Calculations on Zr on Si's site next to interstitial H in α-quartz SiO2 in P3221 (charge 0, spin 1/2, about C1 symmetry, nucleus: O with 2 Si at 1.61 Å, 3.72 Å from the atom with the most spin) with DD-PBE0 on HSE06 geometries (remark: this charge is never the stable one) yield a Fermi contact hyperfine coupling a$_{iso}$ of ¹⁷O of -20.5 MHz, a ¹⁷O dipolar hyperfine coupling T (A∥ = a$_{iso}$ + 2T) of -3.59 MHz, a quadrupolar coupling constant χ of oxygen-17 of -5.76 MHz and a local spin population from Voronoi analysis of 0.038 electrons. With HSE06 on r2SCAN geometries, we obtain for an O atom (of a hydroxyl; neighbours Ga at 1.95 Å (which has 4 O), Zn at 2.07 Å (5 O), Zn at 2.36 Å (5 O); H at 0.968 Å; 0.97 Å from the defect) at interstitial H (charge +1; as a hydroxyl; nearest metals Ga at 2.3 Å, Zn at 2.6 Å, Zn at 2.9 Å, Zn at 3.6 Å and Zn at 3.6 Å) in a-InGaZnO$_{4}$ at a low density of 5.53 g/cm³ (remark: such values missed their lab check; a learned potential made the glass; includes a lasting rearrangement of the glass) a ¹⁷O C_Q of -6.46 MHz and a η (EFG) of 0.42. With rev-vdW-DF2, we obtain for MoO$_{2}$N bound to the (001) face of β-Mo$_{2}$N terminated by both molybdenum and nitrogen (remark: this method missed its lab check) a formation energy ΔE$_{f}$ with respect to solid molybdenum and gaseous NH$_{3}$, H$_{2}$O and H$_{2}$ of -2.01 eV. Calculations on the polar Pca2₁ phase of Hf$_{0.5}$Zr$_{0.5}$O$_{2}$ with 3.12 cat.% Be and compensating vacancies on 1.56% of O sites (coherently strained (001) film, -2% biaxial, disorder represented by one Zr$_{16}$Hf$_{15}$BeO$_{63}$ quasirandom cell, single ferroelectric domain, 1-axis long, 3-axis parallel to the fluorite-referenced polarization) with LDA (remark: not checked against measurements; functionals disagree widely) yield a d33,f (clamped film, out-of-plane) of -3.69 pm/V. With scalar-relativistic r2SCAN, we obtain for the potassium–gallium neutral-atom pair in isolation (lowest state found, repulsive part of V(R), classical collision of moving K with stationary Ga, lab-frame projectile energy) (remark: not checked against measurements) a S$_{n}$(E = 156 eV) of 262 eV Å², a S$_{n}$(E = 468 eV) of 448 eV Å², a S$_{n}$(E = 1561 eV) of 754 eV Å² and a S$_{n}$(E = 4682 eV) of 1110 eV Å². With LAK on r2SCAN geometries, we obtain for an O atom (bonded to 4 Ga; to 3 Ga without the defect; 2.76 Å from the defect) at an O vacancy (charge +2; the missing O was bonded to 3 Ga; nearest metals Ga at 1.7 Å, Ga at 2.0 Å, Ga at 2.0 Å, Ga at 3.0 Å and Ga at 3.5 Å) in amorphous Ga2O3 (remark: such values missed their lab check; a learned potential made the glass; includes a lasting rearrangement of the glass) a ¹⁷O C_Q of -3.38 MHz. With CCSD(T)//ωB97X-D3(BJ), we obtain for the gas-phase dissociative electron attachment e⁻ + MoO(NMe2) → MoO⁻ + NMe2 (remark: not checked against measurements; some of this molecule's thresholds have a large triples correction; a ground state's spin is unsure) a reaction threshold energy from thermochemistry at 0 K of 2.50 eV. With r2SCAN+rVV10//rev-vdW-DF2, we obtain for CH$_{3}$NCH$_{2}$* → CH$_{3}$NCH* + H* on Al/Ir-terminated IrAl(110) (remark: the same calculation in rev-vdW-DF2 missed its lab check; the saddle has no imaginary mode on a rigid slab) an E$_{a}$ from the adsorbed reactant of 0.41 eV and a TS energy vs. gas-phase reactant of -1.45 eV.